Calculated properties

DD-RSH-CAM predicts that Nb on the Al site in ordered In$_{0.5}$Al$_{0.5}$P [P-4m2] has a distance from the Nb atom to its nearest neighbour, P (charge +2) of 2.39 Å, a displacement of the Nb atom from the lattice site (charge +2) of 0.01 Å, a distance from the Nb atom to its nearest neighbour, P (charge +1) of 2.43 Å, a displacement of the Nb atom from the lattice site (charge +1) of 0.01 Å, a distance from the Nb atom to its nearest neighbour, P (charge 0) of 2.47 Å and a displacement of the Nb atom from the lattice site (charge 0) of 0.01 Å.

LAK on r²SCAN geometries predicts that an In atom (bonded to 6 O; 3.26 Å from the defect) at interstitial H (charge -1; as a hydroxyl; nearest metals Ga at 2.4 Å, In at 2.7 Å, In at 2.7 Å, In at 2.9 Å and In at 3.1 Å) in amorphous In-Ga-Zn oxide (In:Ga:Zn = 4:1:1) (remark: such values missed their lab check, which had only other elements; a learned potential made the glass; metals trap two of the electrons, and in HSE06 such forms are almost never as stable as charge +1; includes a lasting rearrangement of the glass) has a quadrupole coupling C_Q of ¹¹⁵In of 121 MHz.

binary-encounter-Bethe (BEB) theory on Hartree-Fock orbitals with an ωB97M-V threshold predicts that gaseous AlMe(iBu) (name: isobutyl(methyl)aluminium) (remark: this method missed its lab check) has a peak total electron-impact ionization cross section of 17.4 Å².

rev-vdW-DF2 predicts that an ordered monolayer of the thiol C10H5F17S (R-SH → RS* + ½ H2, R = 1H,1H,2H,2H-perfluorodecyl) on clean Ti(0001) (3.37 molecules/nm², 1 per cell) (remark: this kind of calculation missed its lab check; r2SCAN+rVV10's magnetism here may be an artefact; without spin, though the layer may be magnetic) has a monolayer thickness (from the uncoated surface's top atom to the molecules', not counting H) of 13.4 Å.